Simulation summary

Calculations on Ga3Zn4La2Si (space group P-4m2, no. 115) with r2SCAN yield a L* (CIELAB colour) of 81, a CIELAB a* of 0.00, a CIELAB b* of 1 and a metric chroma C*ab of 1.
Calculations on Sn6MgCa (space group P4/mmm, no. 123) with r2SCAN yield a L* (CIELAB colour) of 94, a CIELAB a* of -1, a CIELAB b* of 4 and a metric chroma C*ab of 4.
Calculations on ZnRh2Ru (space group P4/mmm, no. 123) with r2SCAN yield a L* (CIELAB colour) of 87, a CIELAB a* of 0.00, a CIELAB b* of -1 and a metric chroma C*ab of 1.
Calculations on PtDySi (space group Pnma, no. 62) with r2SCAN yield a L* (CIELAB colour) of 72, a CIELAB a* of 1, a CIELAB b* of 5 and a metric chroma C*ab of 5.
With r2SCAN, we obtain for AgCu3Pd12 (space group P4/mmm, no. 123) a L* (CIELAB colour) of 85, a CIELAB a* of 1, a CIELAB b* of 2 and a metric chroma C*ab of 2.
Calculations on Ir2HfAl (space group P4/mmm) with r2SCAN yield a L* (CIELAB colour) of 72, a CIELAB a* of -1, a CIELAB b* of -5 and a metric chroma C*ab of 5.
With r2SCAN, we obtain for PdTi3O (space group Pm-3m, no. 221) a L* (CIELAB colour) of 80, a CIELAB a* of -9, a CIELAB b* of 13 and a metric chroma C*ab of 16.
Calculations on PdAs2 (space group Pa-3) with r2SCAN yield a L* (CIELAB colour) of 81, a CIELAB a* of -1, a CIELAB b* of 1 and a metric chroma C*ab of 1.
With r2SCAN, we obtain for Zn2Pd8Se (space group Immm, no. 71) a L* (CIELAB colour) of 81, a CIELAB a* of -1, a CIELAB b* of 5 and a metric chroma C*ab of 5.
Calculations on Fe (space group R-3m, no. 166) with r2SCAN yield a L* (CIELAB colour) of 80, a CIELAB a* of 1, a CIELAB b* of 1 and a metric chroma C*ab of 2.
With r2SCAN, we obtain for Sc2AuGa (space group P4/mmm) a L* (CIELAB colour) of 72, a CIELAB a* of 0.00, a CIELAB b* of 0.00 and a metric chroma C*ab of 1.
With r2SCAN, we obtain for Ir2RhAc4 (space group C2/m, no. 12) a L* (CIELAB colour) of 74, a CIELAB a* of -1, a CIELAB b* of 0.00 and a metric chroma C*ab of 1.
Calculations on PtRu4Y5 (space group P4/mmm, no. 123) with r2SCAN yield a L* (CIELAB colour) of 74, a CIELAB a* of 4, a CIELAB b* of 10 and a metric chroma C*ab of 11.
Calculations on NiRhCuSb (space group F-43m) with r2SCAN yield a L* (CIELAB colour) of 68, a CIELAB a* of 1, a CIELAB b* of -2 and a metric chroma C*ab of 3.
Calculations on Au4PtY5 (space group P4/mmm, no. 123) with r2SCAN yield a L* (CIELAB colour) of 68, a CIELAB a* of 9, a CIELAB b* of 12 and a metric chroma C*ab of 15.
With r2SCAN+rVV10, we obtain for Bi12Pt4Ca (space group Im-3, no. 204) a L* (CIELAB colour) of 82, a CIELAB a* of 0.00, a CIELAB b* of 3 and a metric chroma C*ab of 3.
Calculations on Zr2Si (space group P-62m, no. 189) with r2SCAN yield a L* (CIELAB colour) of 78, a CIELAB a* of 7, a CIELAB b* of 16 and a metric chroma C*ab of 17.
Calculations on IrLa2B10 (space group Pbam, no. 55) with r2SCAN yield a L* (CIELAB colour) of 67, a CIELAB a* of 0.00, a CIELAB b* of 4 and a metric chroma C*ab of 4.
Calculations on Rh2Mg9Y3 (space group Immm, no. 71) with r2SCAN yield a L* (CIELAB colour) of 82, a CIELAB a* of 2, a CIELAB b* of 5 and a metric chroma C*ab of 5.
Calculations on Pt2LaCa3 (space group Pmc21, no. 26) with r2SCAN yield a L* (CIELAB colour) of 80, a CIELAB a* of -6, a CIELAB b* of 28 and a metric chroma C*ab of 29.
Calculations on Rh2EuGe2 (space group I4/mmm, no. 139) with r2SCAN yield a L* (CIELAB colour) of 73, a CIELAB a* of 4, a CIELAB b* of 4 and a metric chroma C*ab of 6.
With r2SCAN, we obtain for Ti3ON3 (space group I-43m) a L* (CIELAB colour) of 61, a CIELAB a* of -5, a CIELAB b* of -7 and a metric chroma C*ab of 9.
Calculations on La2Ni2Cu (space group P4/mbm) with r2SCAN yield a L* (CIELAB colour) of 82, a CIELAB a* of 1, a CIELAB b* of 3 and a metric chroma C*ab of 3.
Calculations on FeCaO3 (space group Imma, no. 74) with r2SCAN+U yield a L* (CIELAB colour) of 58, a CIELAB a* of -2, a CIELAB b* of -7 and a metric chroma C*ab of 7.